compound, symmetry, case, experiment, functional, remark, result
NiCo2Se4 (010), #12, 3.5 Å film, -, r²SCAN, -, work function 4.8 eV
Ru6GeSi5, #47, "silver dopant on a ruthenium site (14-fold site), 1 in 12", -, HSE06, -, density of states within about 0.4 eV of the Fermi level 0.244 states/eV per atom
Sc2Ag3Ga2 (110), #65, 12.0 Å film, -, r2SCAN+D3(BJ)-ATM, -, density of states within about 0.2 eV of the Fermi level 0.550 states/eV per atom
ThCr2Si2-type GdIr2Si2, -, "zinc dopant on a silicon site, 1 in 10", -, HSE06, not the ground state, density of states within about 0.4 eV of the Fermi level 0.240 states/eV per atom; spin polarisation near the Fermi level 0.09 %; net spin moment of the cell 35.22 μB; largest spin moment on one atom 7.078 μB
CsVN2, #227, "neutral cesium interstitial, 32-atom cell, from the pure elements", -, r²SCAN, doubtful, formation energy 5.9 eV
YCu2Al2, Fmmm, -, -, r²SCAN, -, computed band gap 0.0 eV
Rb5SrK2Zn4Ge4, Cm, far pair, -, MS0, doubtful, net spin moment of the cell 0.000 μB
V5IrGa2, #139, -, -, SevenNet-0 (machine-learned potential), doubtful: it relaxed to a cell whose proportions differ from the given one's by over 8%, shear modulus (Hill average) 36.74 GPa; Young's modulus (Hill average) 103.6 GPa; elastic constant C11 248.9 GPa; elastic constant C12 150.7 GPa; elastic constant C13 177.6 GPa; elastic constant C33 228.3 GPa
ZrTi2Pd4Sb4, #121, -, -, LDA, doubtful: it includes the strain energy of another functional's geometry, energy of mixing from Zr3Pd4Sb4 and Ti3Pd4Sb4 in the I-42m structure 10.21 meV/atom
Ti2Pd2Sn (10-11), #166, 7.4 Å film, -, HSE06, -, magnetic moment 0.4 μB/atom
MgI2, P3m1, "Se substituting for I (site 3 of 6), 1 in 24", -, SCAN+rVV10, -, net spin moment of the cell 1.001 μB; largest spin moment on one atom 0.456 μB
Zr2Si, #157, "aluminum dopant on a silicon site (site 1 of 2), 1 in 9", -, PBEsol, -, density of states within about 0.4 eV of the Fermi level 0.895 states/eV per atom
RbBe2F5, C2, "neutral Be vacancy, 32-atom cell", -, LDA, -, computed gap between filled and empty levels 1.957 eV
CrAl, #227, -, -, LDA, -, computed widest gap near the Fermi level 0.502 eV; computed gap between filled and empty levels 0.502 eV
rhombohedral LaCuO3, -, -, -, TM, -, density of states within about 0.4 eV of the Fermi level 0.260 states/eV per atom
Zr8N3O2, C2/m, "(110) surface, 5.5 Å film", -, WC, -, work function 2.5 eV
Sr2CoPtO6, #87, -, -, HISS, -, magnetic moment 0.3 μB/atom
Sc3Ru2In3, #157, "neutral antisite scandium on the indium sublattice, 24-atom cell", -, r²SCAN, -, density of states within about 0.4 eV of the Fermi level 0.641 states/eV per atom
Pt5Cu, C2/m, "(100) surface, 17.4 Å film", -, PBEsol, -, work function 5.8 eV
Mg2Zn2Al, -, "slab model of the (100) surface, about 13 Å thick (on the ordered crystal's own axes), with In for the outermost Mg", -, PBEsol, -, work function 4.3 eV
Cu2PS4, #121, "selenium dopant on a phosphorus site, 1 in 8", -, PBEsol, -, density of states within about 0.4 eV of the Fermi level 0.643 states/eV per atom
La6Ag2Zn (10-10), #164, 14.1 Å film, -, r²SCAN, -, surface energy 0.8 J/m2
SnGeS2Se2, P222, -, -, rVV10, -, volume 29 Å³/atom
IrPt, I41/amd, "(001) surface, 15.5 Å film", -, r2SCAN+SOC, -, work function 5.7 eV
GaF3, Cmcm, -, "GaF3 (rhombohedral, R-3c): band gap = 9.6 eV", LDA, -, computed widest gap near the Fermi level 4.689 eV; computed gap between filled and empty levels 4.689 eV
NbO2, P-1, "(100) surface, 8.3 Å film", -, vdW-DF2, doubtful: it includes the strain energy of another functional's geometry, surface energy 0.9 J/m2
FeCo6Ni2, -, "(001) film, about 10 Å thick (on the ordered crystal's own axes), with Mn for the outermost Co", -, LDA, -, work function 4.4 eV
Zr3Pt4Si4, #71, "neutral boron in an interstitial position, 33-atom cell, from the pure elements", -, PET-MAD-S 1.6 (machine-learned potential), -, formation energy 2.2 eV
PdAu7, #225, "neutral palladium monovacancy, 32-atom cell, Pd-rich", -, PET-MAD-S 1.6 (machine-learned potential), -, formation energy 1.0 eV
VPt3Zn2, -, "slab model of the (110) surface, about 8 Å thick ({110} on the underlying tetragonal axes), with Ni for the outermost Pt", -, PBEsol, -, magnetic moment 0.1 μB/atom
Ti2Co3Al3, #99, "neutral cobalt monovacancy (next to 2 Al, 6 Co and 4 Ti), 32-atom cell", -, r2SCAN+rVV10, -, density of states within about 0.4 eV of the Fermi level 0.605 states/eV per atom
Rb2LiCrBr6 (10-10), #164, 18.9 Å film, -, r²SCAN, -, electron affinity 3.8 eV